Computed values

In experiments on H2O (I41/amd), the density is 1.5 g/cm³ (ice VIII, 98 K, quenched, metastable at 1 atm, X-ray diffraction). At the rev-vdW-DF2 level, ice VIII (H2O) shows a density of 1.58 g/cm³ and an energy above competing phases of 24 meV/atom.

At the DFT-r2SCAN level, orthorhombic Ca3In2N4 (space group Pnnm) shows a density of 4.86 g/cm³ and a cohesive energy of 4.00 eV/atom.

As measured, Mg3(BO3)2 (Pnnm) has a density of 3.04 g/cm³ (kotoite). According to DFT-r2SCAN, Mg3(BO3)2 (space group Pnnm) has a density of 3.10 g/cm³, an energy above competing phases of -11 meV/atom and a cohesive energy of 6.03 eV/atom.

According to r2SCAN+rVV10, Ta4CoSi (space group P4/mcc) has a density of 14.32 g/cm³, an energy above competing phases of 24 meV/atom, a cohesive energy of 7.61 eV/atom and a states at Fermi level of 0.71 per eV per atom.

According to DFT-r2SCAN, orthorhombic TlVO2F2 (space group Pbcm) has a density of 5.71 g/cm³, an energy above competing phases of 0 meV/atom and a cohesive energy of 4.83 eV/atom.

At the r2SCAN+rVV10 level, monoclinic Li24(PO3)(PO4)7 (space group Cm) shows a density of 2.51 g/cm³, an energy above competing phases of 16 meV/atom and a cohesive energy of 5.04 eV/atom.

At the DFT-r2SCAN level, tetragonal LiAgBr2 (space group P-4m2) shows a density of 4.13 g/cm³, an energy above competing phases of 18 meV/atom and a cohesive energy of 2.86 eV/atom.

According to r2SCAN+rVV10, hexagonal ZrNbTe2 (space group P-6m2) has a density of 8.04 g/cm³, an energy above competing phases of 191 meV/atom, a cohesive energy of 5.06 eV/atom and a states at Fermi level of 0.71 per eV per atom.

According to DFT-r2SCAN, HfTi2N3 (space group P-3m1) has a density of 8.55 g/cm³, a cohesive energy of 6.91 eV/atom and a states at Fermi level of 0.36 per eV per atom.

According to vdW-DF-cx, tetragonal Li4Pt3AuH4 (space group P4/mmm) has a density of 11.37 g/cm³, an energy above competing phases of 46 meV/atom and a states at Fermi level of 0.20 per eV per atom.

At the DFT-r2SCAN level, PbSnBi2 (space group R-3m) shows a density of 9.47 g/cm³, an energy above competing phases of 78 meV/atom, a cohesive energy of 2.58 eV/atom and a states at Fermi level of 0.54 per eV per atom.

At the DFT-r2SCAN level, cubic Ir2FeGa (space group Fm-3m) shows a density of 15.47 g/cm³, an energy above competing phases of -23 meV/atom, a cohesive energy of 5.79 eV/atom and a states at Fermi level of 0.52 per eV per atom.

According to DFT-PBEsol, tetragonal CaPt2Si2 (space group I4/mmm) has a density of 9.42 g/cm³ and a states at Fermi level of 0.51 per eV per atom.

Measurements on Li2PbGeS4 (I-42m) find a density of 4.244 g/cm³ (tetragonal, 173 K, calculated from X-ray cell). At the DFT-r2SCAN level, tetragonal Li2PbGeS4 (space group I-42m) shows a density of 4.18 g/cm³, an energy above competing phases of -14 meV/atom and a cohesive energy of 3.66 eV/atom.

According to r2SCAN+rVV10, MgCr2O7 (space group R-3) has a density of 2.53 g/cm³, an energy above competing phases of 18 meV/atom and a cohesive energy of 4.97 eV/atom.

At the r2SCAN+rVV10 level, tetragonal LiCd2InTe4 (space group I-42m) shows a density of 5.30 g/cm³, an energy above competing phases of -1 meV/atom and a cohesive energy of 2.75 eV/atom.